When the (101̄0) face of hexagonal SmH₃ (space group P3̄c1, no. 165) (outermost layer H, subsurface SmH₂) is calculated with r2SCAN meta-GGA, the vertical relaxation of surface hydrogen (negative towards the centre of the slab) is -0.33 angstrom. We ran r2SCAN meta-GGA on the (11-1) surface of monoclinic ScOF (space group P21/c) (ending in F over O) and found that its vertical relaxation of surface fluorine (negative towards the centre of the slab) is -0.10 angstrom. When the (010) face of Y₂P₄O₁₃ (space group C222₁, no. 20) (outermost layer 2 O, subsurface P₂O₂) is calculated with r2SCAN meta-GGA, the vertical relaxation of surface oxygen (negative towards the centre of the slab) is 0.08 angstrom. When the (101) face of Al₂Pt₅Y (space group I4/mmm, no. 139) (outermost layer half a layer of Pt, subsurface Pt and Al) is calculated with r2SCAN meta-GGA, the vertical relaxation of surface platinum (negative towards the centre of the slab) is -0.08 angstrom. We ran r2SCAN meta-GGA on the (001) face of NdOCl (space group P4/nmm, no. 129) (outermost layer Cl, subsurface Nd) and found that its vertical relaxation of surface chlorine (negative towards the centre of the slab) is 0.07 angstrom. When the (001) surface of CaAg2 (space group Imma) (ending in 2 Ag over Ca) is calculated with r2SCAN meta-GGA, the vertical relaxation of surface silver (negative towards the centre of the slab) is -0.02 angstrom. We ran r2SCAN meta-GGA on the (110) face of Ti₃AlN₄ (space group Pm3̄m, no. 221) (outermost layer half a layer of Ti₂N₂, subsurface AlTiN₂) and found that its vertical relaxation of surface titanium (negative towards the centre of the slab) is -0.25 angstrom and its vertical relaxation of surface nitrogen (negative towards the centre of the slab) is -0.12 angstrom. We ran r2SCAN meta-GGA on the (111) face of B2 RuHf (outermost layer half a layer of Ru, subsurface Hf) and found that its vertical relaxation of surface ruthenium (negative towards the centre of the slab) is -0.37 angstrom. When the (010) face of orpiment (As₂S₃) (space group P2₁/c, no. 14) (outermost layer S, subsurface S and As) is calculated with r2SCAN+rVV10, the vertical relaxation of surface sulfur (negative towards the centre of the slab) is -0.02 angstrom. We ran r2SCAN+U+rVV10 on the (001) face of MnSO₃·3H₂O (space group P2₁/c, no. 14) (outermost layer half a layer of H, subsurface half a layer of H and O) and found that its vertical relaxation of surface hydrogen (negative towards the centre of the slab) is -0.78 angstrom. When the (100) face of RbF·H₂O (space group Pnma, no. 62) (outermost layer Rb, subsurface F) is calculated with r2SCAN meta-GGA, the vertical relaxation of surface rubidium (negative towards the centre of the slab) is -0.31 angstrom. When the (010) face of Si₂Te (space group Cmcm, no. 63) (outermost layer Te, subsurface Si) is calculated with r2SCAN+rVV10, the vertical relaxation of surface tellurium (negative towards the centre of the slab) is -0.01 angstrom. When the (110) surface of Co2IrO6 (space group P42/mnm) (ending in O (out of 3 O) over 2 O (out of 3 O) and Co4Ir2O6) is calculated with r2SCAN+U, the vertical relaxation of surface oxygen (negative towards the centre of the slab) is -0.02 angstrom. When the (101̄1) face of CrLaGe₃ (space group P6₃/mmc, no. 194) (outermost layer half a layer of Cr, subsurface La) is calculated with r2SCAN meta-GGA, the vertical relaxation of surface chromium (negative towards the centre of the slab) is -0.34 angstrom. When the (112̄4) face of InZnYb (space group P6₃/mmc, no. 194) (outermost layer InZnYb, subsurface InZnYb) is calculated with r2SCAN meta-GGA, the vertical relaxation of surface indium (negative towards the centre of the slab) is -0.11 angstrom, the vertical relaxation of surface zinc (negative towards the centre of the slab) is -0.39 angstrom and the vertical relaxation of surface ytterbium (negative towards the centre of the slab) is -0.05 angstrom. We ran r2SCAN+rVV10 on the (110) surface of InAs2Se6 (space group C2/c) (ending in Se over As) and found that its vertical relaxation of surface selenium (negative towards the centre of the slab) is 0.19 angstrom. When the (0001) face of Y₄Ba₃O₉ (space group R32, no. 155) (outermost layer Y, subsurface 3 O) is calculated with r2SCAN meta-GGA, the vertical relaxation of surface yttrium (negative towards the centre of the slab) is -0.40 angstrom. We ran r2SCAN meta-GGA on the (201) face of Cr₃B₂ (space group P4/mbm, no. 127) (outermost layer B, subsurface Cr) and found that its vertical relaxation of surface boron (negative towards the centre of the slab) is 0.00 angstrom. We ran r2SCAN meta-GGA on the (100) face of ZnCu₂SiTe₂S₂ (space group C2, no. 5) (outermost layer half a layer of Cu, subsurface Te) and found that its vertical relaxation of surface copper (negative towards the centre of the slab) is -1.09 angstrom. We ran r2SCAN meta-GGA on the (102) face of AlAgAu₂ (space group P4/mmm, no. 123) (outermost layer Au, subsurface AgAl) and found that its vertical relaxation of surface gold (negative towards the centre of the slab) is 0.01 angstrom. When the (10-1) surface of LiBa2ReN4 (space group P21/m) (ending in Ba over Li) is calculated with r2SCAN meta-GGA, the vertical relaxation of surface barium (negative towards the centre of the slab) is -0.07 angstrom. When the (010) face of Rh₅Ge₃ (space group Pbam, no. 55) (outermost layer half a layer of RhGe, subsurface Rh) is calculated with r2SCAN meta-GGA, the vertical relaxation of surface rhodium (negative towards the centre of the slab) is -0.38 angstrom and the vertical relaxation of surface germanium (negative towards the centre of the slab) is -0.23 angstrom. When the (010) face of ScMnBa₂S₅ (space group Cmc2₁, no. 36) (outermost layer S, subsurface S and Mn) is calculated with r2SCAN+rVV10, the vertical relaxation of surface sulfur (negative towards the centre of the slab) is 0.02 angstrom. When the (021) surface of Y6RuRh5 (space group Cmmm) (ending in half a plane of Rh over Y, Rh, Y, Rh, Y and Ru) is calculated with r2SCAN meta-GGA, the vertical relaxation of surface rhodium (negative towards the centre of the slab) is -0.52 angstrom. When the (12̄0) face of Zr₃Gd₄O₁₂ (space group P1̄, no. 2) (outermost layer O, subsurface O and 2 O) is calculated with r2SCAN meta-GGA, the vertical relaxation of surface oxygen (negative towards the centre of the slab) is -0.37 angstrom. When the (201̄) face of CaSrBa₂Se₄ (space group P2/m, no. 10) (outermost layer half a layer of SrCa, subsurface Se) is calculated with r2SCAN+rVV10, the vertical relaxation of surface calcium (negative towards the centre of the slab) is -0.53 angstrom and the vertical relaxation of surface strontium (negative towards the centre of the slab) is -0.33 angstrom. When the (110) surface of LaCo4B4 (space group P42/n) (ending in half a plane of La over B) is calculated with r2SCAN meta-GGA, the vertical relaxation of surface lanthanum (negative towards the centre of the slab) is -0.05 angstrom. When the (100) surface of SiS2 (space group P21/c) (ending in S over S and Si) is calculated with r2SCAN+rVV10, the vertical relaxation of surface sulfur (negative towards the centre of the slab) is 0.03 angstrom. When the (0001) face of PbLi₈O₆ (space group R3̄, no. 148) (outermost layer 3 Li, subsurface 3 O) is calculated with r2SCAN meta-GGA, the vertical relaxation of surface lithium (negative towards the centre of the slab) is -0.04 angstrom. We ran r2SCAN meta-GGA on the (0001) face of Na₃As (space group P6₃/mmc, no. 194) (outermost layer Na, subsurface NaAs) and found that its vertical relaxation of surface sodium (negative towards the centre of the slab) is -0.09 angstrom. We ran r2SCAN meta-GGA on the (101) face of Ruddlesden-Popper Cu₂K₃F₇ (outermost layer half a layer of K, subsurface F, K and F) and found that its vertical relaxation of surface potassium (negative towards the centre of the slab) is -0.11 angstrom. When the (001) surface of Sc2ZrN3 (space group Immm) (ending in half a plane of ZrN over ScN) is calculated with r2SCAN meta-GGA, the vertical relaxation of surface nitrogen (negative towards the centre of the slab) is -0.12 angstrom and the vertical relaxation of surface zirconium (negative towards the centre of the slab) is -0.22 angstrom.